Crystal & Symmetry & Functional & Remark & Enthalpy of formation [eV atom⁻¹] \\
\hline
NaLaHf2O6 & P4/mmm & GGA-PBE & - & -3.27 \\
CdBe₂Ge₂ & No. 129 & r²SCAN+D3(BJ) & doubtful: it includes the strain energy of another functional's geometry & 0.30 \\
Ba₃MgMnO₆ & No. 167 & PBE+U & - & -2.77 \\
Tl₄AgInH₈ & No. 65 & WC & - & 0.37 \\
Ga4TeSe2S & P3m1 & SevenNet-0+D3(BJ) (machine-learned potential) & - & -0.52 \\
MgVPCl & No. 123 & GGA-PBE & - & -0.47 \\
Ba₂HfNbO₆ & No. 123 & SevenNet-0 (machine-learned potential) & - & -3.09 \\
GdB₃C₃ & No. 160 & r2SCAN meta-GGA & - & -0.20 \\